RuSr$_{2}$H$_{6}$ in Fm$\bar{3}$m by GW (G0W0@PBE) => theoretical electronic band gap 3.56 eV
SnGe$_{2}$Si$_{5}$ in Pmm2, -2.4% biaxial strain in the (100) plane by PET-OMat-S (machine-learned potential) => lowest optical phonon frequency at Γ (imaginary shown as negative) 64.25 1/cm